DFT results

In2GaAl2P5 (R3m)
functional: r2SCAN
computed E_g (direct): 1.551 eV

(1 1 0) zinc-blende aluminum phosphide surface (F-43m), 5.8 Å film
functional: HSE06@PBE
computed E_g (direct): 1.295 eV
observed: bulk AlP (F-43m): smallest direct gap 3.6 eV (298 K)